Calculated properties

the aqueous equilibrium [Fe(C2H7NO)(H2O)4]²⁺ + C2H7NO ⇌ [Fe(C2H7NO)2(H2O)2]²⁺ + 2 H2O, ligand, in any protonation state: ethanolamine; r²SCAN-D4/SMD//B3LYP-D4 with no outer waters (remark: the same calculation in ωB97M-V/SMD missed its lab check; the method's mean absolute error on like measurements is 10.1 log units); base-10 logarithm of the binding constant K at 25 °C: 4.6
reaction [Bi(NH2OH)(H2O)7]³⁺ + NH2OH ⇌ [Bi(NH2OH)2(H2O)6]³⁺ + H2O in aqueous solution, ligand, in any protonation state: hydroxylamine; r²SCAN-D4/SMD//B3LYP-D4 with 12 explicit outer waters (remark: the same calculation in ωB97M-V/SMD missed its lab check; the method's mean absolute error on like measurements is 2.9 log units); base-10 logarithm of the binding constant K at 25 °C: 2.6
the aqueous equilibrium [La(C2O4)(H2O)6]⁺ + C2O4²⁻ ⇌ [La(C2O4)2(H2O)4]⁻ + 2 H2O, ligand, in any protonation state: oxalate; r²SCAN-D4/SMD//B3LYP-D4 with 12 explicit outer waters (remark: the same calculation in ωB97M-V/SMD missed its lab check; the method's mean absolute error on like measurements is 2.9 log units); base-10 logarithm of the binding constant K at 25 °C: 4.3
aqueous equilibrium [Ba(H2O)9]²⁺ + C2H4O7P2⁴⁻ ⇌ [Ba(C2H4O7P2)(H2O)4]²⁻ + 5 H2O, ligand, in any protonation state: 1-hydroxyethane-1,1-diphosphonate; ωB97M-V/C-PCM//B3LYP-D4 with no outer waters (remark: the same calculation in ωB97M-V/SMD missed its lab check); base-10 logarithm of the binding constant K at 25 °C: 25.8
ligand-exchange equilibrium [Ce(H2O)8]³⁺ + H2P2O7²⁻ ⇄ [Ce(H2P2O7)(H2O)7]⁺ + H2O in aqueous medium, ligand, in any protonation state: pyrophosphate; PBE0-D3(BJ)/SMD//B3LYP-D4 with 12 explicit outer waters (remark: the same calculation in ωB97M-V/SMD missed its lab check; the method's mean absolute error on like measurements is 3.3 log units); base-10 logarithm of the binding constant K at 25 °C: 3.5
ligand exchange reaction [Fe(C2H3N3)(H2O)5]²⁺ + C2H3N3 → [Fe(C2H3N3)2(H2O)4]²⁺ + H2O in water, ligand, in any protonation state: 1,2,4-triazole; PBE0-D3(BJ)/SMD//B3LYP-D4 with 12 explicit outer waters (remark: the same calculation in ωB97M-V/SMD missed its lab check; the method's mean absolute error on like measurements is 3.3 log units); base-10 logarithm of the binding constant K at 25 °C: -0.5
[Ir(H2O)6]^3+ + C2H3O2^- <=> [Ir(C2H3O2)(H2O)5]^2+ + H2O (aqueous), ligand, in any protonation state: acetate; r²SCAN-D4/SMD//B3LYP-D4 with no outer waters (remark: the same calculation in ωB97M-V/SMD missed its lab check; the method's mean absolute error on like measurements is 10.1 log units); base-10 logarithm of the binding constant K at 25 °C: 19.0
the aqueous equilibrium [La(H3SiO4)(H2O)7]²⁺ + H3SiO4⁻ ⇌ [La(H3SiO4)2(H2O)6]⁺ + H2O, ligand, in any protonation state: silicate; r²SCAN-D4/SMD//B3LYP-D4 with 12 explicit outer waters (remark: the same calculation in ωB97M-V/SMD missed its lab check; the method's mean absolute error on like measurements is 2.9 log units); base-10 logarithm of the binding constant K at 25 °C: 0.7
complexation reaction [Ru(H2O)6]³⁺ + C6H18N4 = [Ru(C6H18N4)(H2O)2]³⁺ + 4 H2O in water, ligand, in any protonation state: triethylenetetramine; PBE0-D3(BJ)/SMD//B3LYP-D4 with no outer waters (remark: the same calculation in ωB97M-V/SMD missed its lab check; the method's mean absolute error on like measurements is 10.0 log units); base-10 logarithm of the binding constant K at 25 °C: 58.7
aqueous-phase reaction of [Hg(CH3N5)(OH)(H2O)2]⁺ with CH2N5⁻ giving [Hg(CH2N5)2(H2O)2] + H2O, ligand, in any protonation state: 5-aminotetrazolate; ωB97M-V/SMD//B3LYP-D4 with no outer waters (remark: this method missed its lab check; the method's mean absolute error on like measurements is 9.3 log units); base-10 logarithm of the binding constant K at 25 °C: 10.0; standard Gibbs energy of reaction (ΔrG°) at 25 °C: -56.8 kJ/mol
the aqueous equilibrium [Au(C3H4N2)(H2O)3]³⁺ + C3H4N2 ⇌ [Au(C3H4N2)2(H2O)2]³⁺ + H2O, ligand, in any protonation state: pyrazole; ωB97M-V/SMD//B3LYP-D4 with 12 explicit outer waters plus a DLPNO-CCSD(T) correction found without them (remark: the same calculation in ωB97M-V/SMD missed its lab check; the method's mean absolute error on like measurements is 2.3 log units); base-10 logarithm of the binding constant K at 25 °C: 9.9
the aqueous equilibrium [Bi(NH3)2(H2O)6]³⁺ + NH3 ⇌ [Bi(NH3)3(H2O)5]³⁺ + H2O; DLPNO-CCSD(T)/CBS//B3LYP-D4 plus ωB97M-V/SMD solvation with no outer waters (remark: the same calculation in ωB97M-V/SMD missed its lab check; the method's mean absolute error on like measurements is 9.5 log units); base-10 logarithm of the binding constant K at 25 °C: 4.4
aqueous complexation reaction [Ce(C2H4O2)(OH)(H2O)7]³⁺ + C2H3O2⁻ = [Ce(C2H3O2)2(H2O)6]²⁺ + 2 H2O, ligand, in any protonation state: acetate; ωB97M-V/SMD//B3LYP-D4 with 12 explicit outer waters (remark: this method missed its lab check; the method's mean absolute error on like measurements is 2.5 log units); base-10 logarithm of the binding constant K at 25 °C: 5.8; standard Gibbs energy of reaction (ΔrG°) at 25 °C: -32.9 kJ/mol
the aqueous equilibrium [Ce(H2O)8]³⁺ + C3H6NO2⁻ ⇌ [Ce(C3H6NO2)(H2O)6]²⁺ + 2 H2O, ligand, in any protonation state: β-alaninate; ωB97M-V/SMD//B3LYP-D4 with 12 explicit outer waters (remark: this method missed its lab check; the method's mean absolute error on like measurements is 2.5 log units); base-10 logarithm of the binding constant K at 25 °C: 2.9; standard Gibbs energy of reaction (ΔrG°) at 25 °C: -16.8 kJ/mol
the aqueous equilibrium [Fe(C3H4N2)(H2O)5]²⁺ + C3H4N2 ⇌ [Fe(C3H4N2)2(H2O)4]²⁺ + H2O, ligand, in any protonation state: imidazole; ωB97M-V/SMD//B3LYP-D4 with 12 explicit outer waters (remark: this method missed its lab check; the method's mean absolute error on like measurements is 2.5 log units); base-10 logarithm of the binding constant K at 25 °C: 2.0; standard Gibbs energy of reaction (ΔrG°) at 25 °C: -11.2 kJ/mol
binding of F⁻ to [Ba(H2O)9]²⁺ in water to give [BaF(H2O)7]⁺ and 2 H2O; ωB97M-V/SMD//B3LYP-D4 with 12 explicit outer waters (remark: this method missed its lab check; the method's mean absolute error on like measurements is 2.5 log units); base-10 logarithm of the binding constant K at 25 °C: 2.0; standard Gibbs energy of reaction (ΔrG°) at 25 °C: -11.3 kJ/mol